Calculated properties

Formula; Space group; System; Theory; Remark; Computed smallest direct gap [eV]
HgGeSe; Pmn21; (110) surface, 13.3 Å film; PBEsol; doubtful: the gap is so narrow that the bands may be crossed or inverted; 0.655
orthorhombic RbCO2; Pbam, no. 55; -; HSE06; -; 4.689